According to HISS, interstitial H near the interface of SiO2 on Si(001) under 1.5% biaxial tension (5.5 Å into the amorphous SiO2 from interface 1, bonded to 1 O at charge +1, bonded to 1 Si at charge -1) (remark: one site in one model; the same calculation in HSE06 missed its lab check) has a transition level above valence band of Si (+1/-1) of 0.96 eV.